Computed values

Crystal, Space group, System, Functional, Remark, Result, experiment
Co3Pd, P-6m2, on the lattice of Co3Ni, r2SCAN, -, electronic DOS in a window of about ±0.2 eV centered on the Fermi energy 0.729 states/eV per atom; avg. Fermi velocity vF 3.803 10⁵ m/s; spin polarization near EF -64.05 %; largest local magnetic moment (spin contribution) 1.887 μB, -
Co6Si5Ti, Cmmm, at 1.5 GPa, PBEsol, -, net magnetization 0.00 Bohr magnetons per atom, -
Cs2CuSbCl6, Fm-3m, -, HSE06, -, theoretical VBM–CBM gap 1.81 eV, "Cs2CuSbCl6 (double perovskite, Fm-3m): optical gap = 1.5 eV (film, 298 K, direct, UV-Vis Tauc plot)"
Cs3K2AgSb2, R-3m, -1.2% biaxial strain in the (10-10) plane, PBEsol, -, "E_strained − E_unstrained 1.334 meV/atom; average in-plane normal stress (+ tensile, − compressive) -0.435 GPa", -
CCuPS, R3m, -, HSE06, -, formation energy per atom 0.50 eV per atom, -
C10H10Au2Cl2N2S2, P-1, -, rVV10, doubtful, conduction-band effective mass 4.07 mₑ, -
IrLa3Mg3Pd2, P-62m, -, r2SCAN, -, theoretical VBM–CBM gap 0.00 eV, -
Al3As2Ga3P4, P3m1, -, HSE06, -, elastic stiffness c33 171.2 GPa; elastic stiffness c44 45.03 GPa; Poisson's ratio νH in the Hill approximation 0.247; HV (empirical estimate) 7.699 GPa; aggregate compressional wave velocity VP 6.427 km/s; polycrystalline shear wave velocity 3.727 km/s, -